Simulation summary

Q: What does HSE06 hybrid DFT give for O interstitial near the amorphous HfO2/amorphous InGaZn4O7 interface (0.5 Å into the amorphous InGaZn4O7 from interface 1, bonded to 2 O at charge +2, bonded to 2 Hf + 1 Zn at charge -2) (remark: one site in one model; a metastable level; its depth differs with its charge; this method missed its lab check)?
A: The transition level above valence band of amorphous InGaZn4O7 (+2/+1) is 1.63 eV, the transition level below conduction band of amorphous InGaZn4O7 (+2/+1) is 0.84 eV, the transition level above valence band of amorphous HfO2 (+2/+1) is 1.37 eV and the transition level below conduction band of amorphous HfO2 (+2/+1) is 4.18 eV.